Computed values

Crystal	Space group	Theory	Result
LiSrVF6	P312	r2SCAN+U	formation energy relative to the convex hull 10 meV/atom; D_calc 3.52 g cm⁻³
Sr3Ca2Pd2	C2/m	DFT-r2SCAN	energy width ΔE of the hyperbolic window 0.00 eV; interband ε2 averaged over 800–2500 nm 37
Li3NpS4 (lithium neptunium sulfide)	No. 13	DFT-r2SCAN	CBM effective mass 6.30 m₀
LaNi2P2 (lanthanum nickel phosphide)	No. 139	DFT-r2SCAN	interband ε2 averaged over 800–2500 nm 32
YNbSi (yttrium niobium silicide)	No. 139	DFT-r2SCAN	incompressibility 106 GPa
KCuHfS3	Cmcm	r2SCAN shifted to the HSE06 gap	RI at 589 nm (along a) 2.84; RI at 589 nm (along b) 2.47; index of refraction along c at a wavelength of 589 nm 2.98
C12H9ClN4Pt	No. 15	r2SCAN+rVV10	CBM effective mass 4.00 m₀
La4Ir3Ga intermetallic	No. 25	DFT-r2SCAN	absorption cross section per unit volume of a small sphere in water from 400 to 700 nm 14 μm²/μm³; absorption cross section per unit volume of a small sphere in water from 700 to 1350 nm 4.7 μm²/μm³
ScTiRh6 intermetallic	No. 123	DFT-r2SCAN	smallest rhodium–rhodium separation d_min 2.68 Å; dNN(Ti–Rh) 2.68 Å; dNN(Sc–Rh) 2.73 Å
F6NiSi	No. 163	DFT-HSE06	theoretical electronic band gap 6.54 eV
C7H8MnN4O3	No. 2	r2SCAN+rVV10	Weiss temperature -46 K
O9S2Ta2	No. 14	DFT-r2SCAN	elastic tensor component C11 122 GPa; elastic tensor component C12 51.6 GPa; elastic tensor component C13 52.9 GPa; elastic tensor component C22 98.9 GPa; elastic tensor component C23 57.3 GPa; elastic tensor component C33 114 GPa
Cs2LiCeAt6	Fm-3m	r2SCAN+rVV10	dNN(Li–At) 3.00 Å; dNN(Ce–At) 3.18 Å; dNN(Cs–At) 4.37 Å
LiGaHfCl6 (lithium gallium hafnium chloride)	No. 163	r2SCAN+rVV10 shifted to the HSE06 gap	index of refraction at 589 nm for light polarized perpendicular to the c-axis 1.98; index of refraction along c at a wavelength of 589 nm 2.01
Na3AgBr4 (sodium silver bromide)	No. 221	DFT-HSE06	theoretical electronic band gap 2.68 eV
Pd7Au2	P-31m	DFT-r2SCAN	ρλ product along the least favorable axis 8.92 ×10⁻¹⁶ Ω m²; charge-current spin polarization Pj 12 %
Y4Te3S4	C2/m	r2SCAN+rVV10	elastic tensor component C44 27.2 GPa; elastic tensor component C55 33.3 GPa; elastic tensor component C66 25.8 GPa; elastic tensor component C15 -3.8 GPa; elastic tensor component C25 0.4 GPa; elastic tensor component C35 -3.0 GPa
CmTeF	No. 129	DFT-HSE06	theoretical smallest valence-to-conduction band separation at the same k-point 1.31 eV; theoretical fundamental gap including spin–orbit effects 1.04 eV
Li2Au intermetallic	No. 62	DFT-r2SCAN	Fermi-level density of states 0.29 per eV per atom
CaNPSr2	No. 123	DFT-r2SCAN	mean Sr Bader volume 19.6 Å3; mean Ca Bader volume 15.2 Å3; mean P Bader volume 47.0 Å3; mean N Bader volume 19.3 Å3
Y2Ni3CuSn4 intermetallic	No. 115	DFT-r2SCAN	absorption cross section per unit volume of a small sphere in water from 400 to 700 nm 17 μm²/μm³; absorption cross section per unit volume of a small sphere in water from 700 to 1350 nm 8.3 μm²/μm³
MoH5C9O3F3	No. 1	r2SCAN+rVV10 shifted to the HSE06 gap	threshold energy for direct absorption of 1 per micrometer 4.13 eV; theoretical absorption onset relative to the band gap 0.00 eV; threshold energy for direct absorption of 10 per micrometer 4.18 eV; direct optical absorption coefficient α at λ = 589 nm 0.00 per μm; ideal solar conversion efficiency of a 0.5 micron thick PV cell without phonon-assisted absorption 0.0 %
Sc3GaO6 (scandium gallium oxide)	No. 36	r2SCAN shifted to the HSE06 gap	refractive index n (λ → ∞) 2.00; high-frequency dielectric constant 3.99; refractive index at 589 nm 2.03; double refraction at long wavelengths 0.044; birefringence Δn at 589 nm 0.046; Abbe number 42
HoRh2Si2 (holmium rhodium silicide)	No. 139	DFT-r2SCAN	imaginary part of the interband dielectric function at 0.5 eV 43; imaginary part of the interband dielectric function at 0.75 eV 37; imaginary part of the interband dielectric function at 1 eV 36; imaginary part of the interband dielectric function at 1.25 eV 25; imaginary part of the interband dielectric function at 1.5 eV 21; imaginary part of the interband dielectric function at 2 eV 17
NNa4O4Re	No. 79	DFT-HSE06	theoretical electronic band gap 4.05 eV
ordered ZrIn0.8Al0.2	No. 123	DFT-r2SCAN	per-atom electron population of the occupied Al(3p) states 2.2; mean energy of the filled aluminum 3p states measured from the Fermi level -2.57 eV
TmCo4B	P6/mmm	DFT-r2SCAN	volume 12.0 Å3/atom
YScRuRh intermetallic	No. 99	DFT-r2SCAN	electric field gradient Vzz at Y -2.28 ×10²¹ V/m²; Y quadrupolar asymmetry parameter ηQ 0.00; electric field gradient Vzz at Sc 0.77 ×10²¹ V/m²; Sc quadrupolar asymmetry parameter ηQ 0.00; magnitude of the Sc quadrupole coupling constant 4.09 MHz; highest ν_NQR(Sc) 0.877 MHz
Hf4ZrMo intermetallic	No. 12	DFT-r2SCAN	unscreened Drude plasma energy 3.65 eV; smallest principal Drude plasma energy ħω_p 3.00 eV; energy of the lowest-lying plasmon 17.16 eV; solar energy absorption of an opaque layer 42 %; daylight transmission at 10 nm thickness 27 %; energy width ΔE of the hyperbolic window 0.00 eV
LaRu4Sb12	Im-3	DFT-r2SCAN	reflectivity for light of wavelength 450 nm 55 %; reflectivity for light of wavelength 550 nm 52 %; reflectivity for light of wavelength 633 nm 52 %; reflectivity for light of wavelength 650 nm 52 %
SrPo(BO3)2	R-3	DFT-r2SCAN	energy separation between the two highest valence bands 0.83 eV
Cl2F4KTa	No. 132	r2SCAN shifted to the HSE06 gap	threshold energy for direct absorption of 1 per micrometer 5.84 eV; theoretical absorption onset relative to the band gap 0.09 eV; threshold energy for direct absorption of 10 per micrometer 5.87 eV; direct optical absorption coefficient α at λ = 589 nm 0.00 per μm; ideal solar conversion efficiency of a 0.5 micron thick PV cell without phonon-assisted absorption 0.0 %